Computed values

Fe3Al2B2 (101) surface (space group Cmmm, orthorhombic) by r2SCAN -> surface energy 1.9 J/m²
anticotunnite sodium monosulfide (100) surface by r2SCAN+rVV10 -> surface energy 0.5 J/m²
methane (space group I-43m, cubic) by r2SCAN+D4 -> volume 9 Å³ per atom
Rb2PtAs2 (space group Cmcm, orthorhombic) by G0W0@HSE06 with spin-orbit coupling -> inversion energy by G0W0 (negative if inverted) 1.53 eV, margin of the class by G0W0 1.53 eV
Fe6CoSi (space group R3m, rhombohedral) by r2SCAN -> largest atomic moment 2.83 μB, magnetisation 2.13 T, size of the spin polarisation at Fermi level 36 %, lead of parallel spins over the best other order 47 meV per magnetic atom
barium magnesium tetrafluoride (space group Cmc21, orthorhombic) by r2SCAN -> bulk modulus 61 GPa [measured: bulk modulus = 60.65 GPa (orthorhombic, 293 K, adiabatic, Hill average of measured single-crystal constants, ultrasonic pulse)]
Ti3Co2Ga3 (space group P63/mcm, hexagonal), double counting: fixed, bands: pbesol, kelvin: 600 by PBEsol+DMFT at 600 K with a fixed double counting -> magnetic ions' share of the states at the poorer edge of the gap by DMFT, taken as 0 if there is no gap or a wide band sets it 0.00 %
ScCoSn (101) surface (space group Pnma, orthorhombic) by r2SCAN -> surface energy 1.2 J/m²
Fe5Ge2 (space group C2/m, monoclinic) by r2SCAN -> net moment 1.9 μB per atom
Sr2Cu2CoO2S2 (space group I4/mmm, tetragonal) by r2SCAN -> net moment 0.0 μB per atom
FeNi4Zn3 (space group P4/mmm, tetragonal) by r2SCAN (remark: not an altermagnet) -> spin polarisation of a current along its best direction 0.00 %, largest altermagnetic splitting 0.00 eV, mean altermagnetic splitting 0.000 eV
Be2Si2AsP3 (space group C2) by diffusion Monte Carlo on cohesion (with LDA's fixed nodes) -> cohesive energy by diffusion Monte Carlo 4.07 eV per atom
NaCdAs (space group P4/nmm, tetragonal) by r2SCAN -> shear modulus 19 GPa, Young's modulus 49 GPa
CaGe2O5 (space group P-1) by AFQMC on cohesion (with the RPA's size correction) -> cohesive energy by AFQMC 5.28 eV per atom, share of the cohesive energy that comes from correlation 39 %
Cs2NaSb (space group Fm-3m, cubic) by r2SCAN+rVV10 -> density 3.74 g/cm³, energy above competing phases 274 meV/atom, cohesive energy 1.67 eV/atom
ScCu2 (103) surface (space group I4/mmm, tetragonal) by r2SCAN -> work function 3.9 eV